* CH2CCHC/Ru(10-11): RPBE//rev-vdW-DF2 (remark: the same calculation in rev-vdW-DF2 missed its lab check) ΔE_form (ref. CH4(g) and H2(g)) 4.45 eV
* Al(CH3CH(CH3)O)(N(CH3)2) adsorbed on Al-terminated γ-TiAl(110): r2SCAN+rVV10//rev-vdW-DF2 (remark: the same calculation in rev-vdW-DF2 missed its lab check; the slab's lower magnetic state isn't used) formation energy referenced to solid Al and gas-phase CH4, H2O, NH3 and H2 1.13 eV